Calculated properties

- RhCl(ads) on I-precovered Rh(111) with an I areal density of 4.0 × 10^14 cm⁻², A = 1.01 nm²: rev-vdW-DF2 shortest rhodium-rhodium bond from adsorbate to surface 2.56 angstrom, shortest adsorbate-to-substrate Cl–Rh bond distance 2.43 angstrom, Rh-Cl bond length of the adsorbed species 2.36 angstrom